Q: What does RPBE on rescaled r2SCAN geometries give for a free-standing 0.57 nm diameter [111] nanowire of Nb (Im-3m) (4 atoms per repeat) (remark: not checked against measurements)?
A: The energy ΔE above the bulk crystalline phase (T = 0 K) is 1.845 eV per atom and the energy relative to bulk, normalised to the nominal surface area (T = 0 K) is 2.27 J m-2.

Q: What does RPBE on rescaled r2SCAN geometries give for a free-standing (001) slab, 1.95 nm thick, of MoSi2 (molybdenum silicide) (I4/mmm, tetragonal) (15 atomic layers, Si termination top and bottom, bulk-truncated d_12(Si–Mo) = 1.29 Å) (remark: not checked against measurements)?
A: The energy ΔE above the bulk crystalline phase (T = 0 K) is 0.188 eV per atom and the energy relative to bulk, normalised to the nominal surface area (T = 0 K) is 2.17 J m-2.

Q: What does r²SCAN give for a suspended 1.56 nm diameter [0001]-oriented nanowire of MoP (molybdenum phosphide) (P-6m2, hexagonal) (Mo21P21 per period, 42 atoms in total) (remark: not checked against measurements; magnetic here, unlike the bulk, perhaps spuriously)?
A: The energy ΔE above the bulk crystalline phase (T = 0 K) is 0.553 eV per atom and the energy relative to bulk, normalised to the nominal surface area (T = 0 K) is 2.39 J m-2.

Q: What does PBEsol on rescaled r2SCAN geometries give for a free-standing 0.67 nm thick (110) film of Mo (Im-3m) (3 atomic layers) (remark: not checked against measurements)?
A: The energy ΔE above the bulk crystalline phase (T = 0 K) is 0.929 eV per atom and the energy relative to bulk, normalised to the nominal surface area (T = 0 K) is 3.23 J m-2.

Q: What does PBEsol on rescaled r2SCAN geometries give for a free-standing 0.86 nm diameter [100] nanowire of NiSi2 (Fm-3m) (24 atoms per repeat, as Ni8Si16) (remark: not checked against measurements; run without spin, though it may be magnetic)?
A: The energy ΔE above the bulk crystalline phase (T = 0 K) is 0.665 eV per atom and the energy relative to bulk, normalised to the nominal surface area (T = 0 K) is 1.76 J m-2.

Task: estimate the GGA-PBEsol result for a free-standing 1 nm thick (110) film of CoAl (Pm-3m) (5 atomic layers) (remark: not checked against measurements).
Answer: energy ΔE above the bulk crystalline phase (T = 0 K) 0.342 eV per atom and energy relative to bulk, normalised to the nominal surface area (T = 0 K) 2.43 J m-2

Q: What does r2SCAN on rescaled PBEsol geometries give for a free-standing 0.73 nm diameter [111] nanowire of Pt (Fm-3m) (19 atoms per repeat) (remark: not checked against measurements)?
A: The energy ΔE above the bulk crystalline phase (T = 0 K) is 1.100 eV per atom and the energy relative to bulk, normalised to the nominal surface area (T = 0 K) is 2.12 J m-2.

Q: What does PBEsol on rescaled r2SCAN geometries give for a free-standing (111) slab, 0.78 nm thick, of RuAl intermetallic (Pm-3m, cubic) (9 atomic planes, top and bottom surfaces terminated by aluminum) (remark: not checked against measurements)?
A: The formation energy per atom relative to the bulk compound at 0 K (chemical potential of excess atoms taken from aluminum metal) is 0.442 eV per atom and the surface energy per nominal area at 0 K (excess atoms referenced to Al metal) is 2.07 J m-2.

Q: What does PBEsol on rescaled r2SCAN geometries give for a suspended 1.51 nm diameter [110]-oriented nanowire of Ag (Fm-3m, cubic) (30 atoms in one repeat length) (remark: not checked against measurements)?
A: The energy ΔE above the bulk crystalline phase (T = 0 K) is 0.313 eV per atom and the energy relative to bulk, normalised to the nominal surface area (T = 0 K) is 1.12 J m-2.

Q: What does RPBE on rescaled r2SCAN geometries give for a free-standing 0.62 nm thick (111) film of Cu (Fm-3m) (3 atomic layers) (remark: not checked against measurements)?
A: The energy ΔE above the bulk crystalline phase (T = 0 K) is 0.265 eV per atom and the energy relative to bulk, normalised to the nominal surface area (T = 0 K) is 1.09 J m-2.

Q: What does RPBE on rescaled r2SCAN geometries give for a free-standing (100) slab, 1.28 nm thick, of NiSi (nickel silicide) (Pnma, orthorhombic) (20 atomic layers, Si termination top and bottom, bulk-truncated d_12(Si–Ni) = 0.87 Å) (remark: not checked against measurements)?
A: The energy ΔE above the bulk crystalline phase (T = 0 K) is 0.226 eV per atom and the energy relative to bulk, normalised to the nominal surface area (T = 0 K) is 1.89 J m-2.

Q: What does RPBE on rescaled r2SCAN geometries give for a suspended 1.63 nm diameter [110]-oriented nanowire of CoSi2 (cobalt silicide) (Fm-3m, cubic) (Co21Si42 per period, 63 atoms in total) (remark: not checked against measurements)?
A: The energy ΔE above the bulk crystalline phase (T = 0 K) is 0.311 eV per atom and the energy relative to bulk, normalised to the nominal surface area (T = 0 K) is 1.58 J m-2.

Task: estimate the RPBE on rescaled r2SCAN geometries result for a suspended 0.94 nm diameter [2-1-10]-oriented nanowire of Ru (P6_3/mmc, hexagonal) (14 atoms in one repeat length) (remark: not checked against measurements).
Answer: energy ΔE above the bulk crystalline phase (T = 0 K) 1.023 eV per atom and energy relative to bulk, normalised to the nominal surface area (T = 0 K) 2.80 J m-2

Task: estimate the RPBE on rescaled r2SCAN geometries result for a free-standing (100) slab, 1.2 nm thick, of Al (Fm-3m, cubic) (6 monolayers) (remark: not checked against measurements).
Answer: energy ΔE above the bulk crystalline phase (T = 0 K) 0.146 eV per atom and energy relative to bulk, normalised to the nominal surface area (T = 0 K) 0.85 J m-2

Q: What does r²SCAN give for a free-standing (111) slab, 1.27 nm thick, of CoSi (cobalt silicide) (P2_13, cubic) (20 atomic layers thick, inequivalent surfaces, Co termination on top, cleaved 0.71 Å above the next Si plane) (remark: not checked against measurements; magnetic here, unlike the bulk, perhaps spuriously)?
A: The energy ΔE above the bulk crystalline phase (T = 0 K) is 0.246 eV per atom and the energy relative to bulk, normalised to the nominal surface area (T = 0 K) is 2.37 J m-2.

Q: What does RPBE on rescaled r2SCAN geometries give for a free-standing (100) slab, 2.31 nm thick, of Ir (Fm-3m, cubic) (12 monolayers) (remark: not checked against measurements)?
A: The energy ΔE above the bulk crystalline phase (T = 0 K) is 0.206 eV per atom and the energy relative to bulk, normalised to the nominal surface area (T = 0 K) is 2.62 J m-2.

Q: What does r²SCAN give for a suspended 0.85 nm diameter [010]-oriented nanowire of TiSi (titanium silicide) (Pnma, orthorhombic) (Ti7Si7 per period, 14 atoms in total) (remark: not checked against measurements; magnetic here, unlike the bulk, perhaps spuriously)?
A: The energy ΔE above the bulk crystalline phase (T = 0 K) is 1.038 eV per atom and the energy relative to bulk, normalised to the nominal surface area (T = 0 K) is 2.40 J m-2.

Task: estimate the r²SCAN result for a suspended 0.44 nm diameter [110]-oriented nanowire of Ta (Im-3m, cubic) (4 atoms in one repeat length) (remark: not checked against measurements; magnetic here, unlike the bulk, perhaps spuriously).
Answer: energy ΔE above the bulk crystalline phase (T = 0 K) 2.968 eV per atom and energy relative to bulk, normalised to the nominal surface area (T = 0 K) 2.91 J m-2

Q: What does PBEsol on rescaled r2SCAN geometries give for a free-standing (111) slab, 0.37 nm thick, of TiN (titanium nitride) (Fm-3m, cubic) (3 atomic planes, top and bottom surfaces terminated by titanium) (remark: not checked against measurements)?
A: The formation energy per atom relative to the bulk compound at 0 K (chemical potential of excess atoms taken from titanium metal) is 0.612 eV per atom and the surface energy per nominal area at 0 K (excess atoms referenced to Ti metal) is 1.92 J m-2.

Q: What does r²SCAN give for a free-standing (11-20) slab, 1.1 nm thick, of Os (P6_3/mmc, hexagonal) (8 monolayers) (remark: not checked against measurements; the relaxation wasn't fully converged; magnetic here, unlike the bulk, perhaps spuriously)?
A: The energy ΔE above the bulk crystalline phase (T = 0 K) is 0.702 eV per atom and the energy relative to bulk, normalised to the nominal surface area (T = 0 K) is 4.39 J m-2.

Task: estimate the PBEsol on rescaled r2SCAN geometries result for a free-standing (111) slab, 2.38 nm thick, of Au (Fm-3m, cubic) (10 monolayers) (remark: not checked against measurements).
Answer: energy ΔE above the bulk crystalline phase (T = 0 K) 0.089 eV per atom and energy relative to bulk, normalised to the nominal surface area (T = 0 K) 0.98 J m-2

Q: What does RPBE on rescaled r2SCAN geometries give for a free-standing 2.93 nm thick (100) film of PtAl (P213) (24 atomic layers, both faces Al/Pt-terminated and cut 0.92 Å above the next Al/Pt layer) (remark: not checked against measurements)?
A: The energy ΔE above the bulk crystalline phase (T = 0 K) is 0.077 eV per atom and the energy relative to bulk, normalised to the nominal surface area (T = 0 K) is 1.22 J m-2.

Task: estimate the GGA-PBEsol result for a suspended 0.93 nm diameter [10-10]-oriented nanowire of Co (P6_3/mmc, hexagonal) (28 atoms in one repeat length) (remark: not checked against measurements).
Answer: energy ΔE above the bulk crystalline phase (T = 0 K) 0.853 eV per atom and energy relative to bulk, normalised to the nominal surface area (T = 0 K) 3.08 J m-2

Q: What does PBEsol on rescaled r2SCAN geometries give for a free-standing (110) slab, 0.99 nm thick, of CuAl2 intermetallic (I4/mcm, tetragonal) (9 atomic planes, both surfaces truncated at the Al plane 1.35 Å above the next Al plane) (remark: not checked against measurements)?
A: The formation energy per atom relative to the bulk compound at 0 K (chemical potential of excess atoms taken from aluminum metal) is 0.216 eV per atom and the surface energy per nominal area at 0 K (excess atoms referenced to Al metal) is 1.19 J m-2.

Q: What does r²SCAN give for a suspended 0.63 nm diameter [001]-oriented nanowire of WSi2 (tungsten silicide) (I4/mmm, tetragonal) (W6Si12 per period, 18 atoms in total) (remark: not checked against measurements)?
A: The energy ΔE above the bulk crystalline phase (T = 0 K) is 1.314 eV per atom and the energy relative to bulk, normalised to the nominal surface area (T = 0 K) is 2.46 J m-2.

Q: What does PBEsol on rescaled r2SCAN geometries give for a suspended 0.93 nm diameter [111]-oriented nanowire of Al3Sc intermetallic (Pm-3m, cubic) (Al21Sc7 per period, 28 atoms in total) (remark: not checked against measurements; run without spin, though it may be magnetic)?
A: The energy ΔE above the bulk crystalline phase (T = 0 K) is 0.801 eV per atom and the energy relative to bulk, normalised to the nominal surface area (T = 0 K) is 1.75 J m-2.

Q: What does RPBE on rescaled r2SCAN geometries give for a suspended 0.94 nm diameter [111]-oriented nanowire of W (Im-3m, cubic) (12 atoms in one repeat length) (remark: not checked against measurements)?
A: The energy ΔE above the bulk crystalline phase (T = 0 K) is 1.442 eV per atom and the energy relative to bulk, normalised to the nominal surface area (T = 0 K) is 3.35 J m-2.

Task: estimate the RPBE on rescaled r2SCAN geometries result for a suspended 0.43 nm diameter [110]-oriented nanowire of NbAs (niobium arsenide) (I4_1md, tetragonal) (Nb2As2 per period, 4 atoms in total) (remark: not checked against measurements).
Answer: energy ΔE above the bulk crystalline phase (T = 0 K) 1.464 eV per atom and energy relative to bulk, normalised to the nominal surface area (T = 0 K) 1.40 J m-2

Task: estimate the RPBE on rescaled r2SCAN geometries result for a suspended 0.45 nm diameter [001]-oriented nanowire of Ru2Si (ruthenium silicide) (Pnma, orthorhombic) (Ru6Si3 per period, 9 atoms in total) (remark: not checked against measurements; partly reconstructed from the ideal cut).
Answer: energy ΔE above the bulk crystalline phase (T = 0 K) 1.656 eV per atom and energy relative to bulk, normalised to the nominal surface area (T = 0 K) 2.24 J m-2

Q: What does PBEsol on rescaled r2SCAN geometries give for a free-standing (001) slab, 1.07 nm thick, of TiSi2 (titanium silicide) (Fddd, orthorhombic) (cell axes a, b, c in order of increasing length, number of atomic layers: 5) (remark: not checked against measurements)?
A: The energy ΔE above the bulk crystalline phase (T = 0 K) is 0.349 eV per atom and the energy relative to bulk, normalised to the nominal surface area (T = 0 K) is 2.15 J m-2.

Q: What does PBEsol on rescaled r2SCAN geometries give for a free-standing (100) slab, 2.28 nm thick, of Rh (Fm-3m, cubic) (12 monolayers) (remark: not checked against measurements)?
A: The energy ΔE above the bulk crystalline phase (T = 0 K) is 0.208 eV per atom and the energy relative to bulk, normalised to the nominal surface area (T = 0 K) is 2.80 J m-2.

Q: What does RPBE on rescaled r2SCAN geometries give for a free-standing 0.57 nm diameter [111] nanowire of IrAl (Pm-3m) (10 atoms per repeat, as Al5Ir5) (remark: not checked against measurements)?
A: The energy ΔE above the bulk crystalline phase (T = 0 K) is 1.371 eV per atom and the energy relative to bulk, normalised to the nominal surface area (T = 0 K) is 2.29 J m-2.